DFT results

## Si dangling bond (backed by two Si and one O) with added H near the interface of Al-doped HfO2/SiO2 on Si(001), 0.5 Å deep in Si, interface 4, bottom Si(001)/SiO2 interface
DFT-HSE06 results
remark: one site in one model; a lower structure may be missing; this method missed its lab check
binding energy (positive = bound) relative to interstitial H located 6.5 Å into the Si, with the Fermi level at the Si valence band maximum: 1.94 eV
E_bind w.r.t. interstitial H lying 6.5 Å into the Si (mid-gap Fermi energy in Si, positive for exothermic binding): 2.78 eV
H binding energy referenced to an interstitial site 6.5 Å inside the Si (Fermi energy at the CBM of Si, positive if favorable): 2.64 eV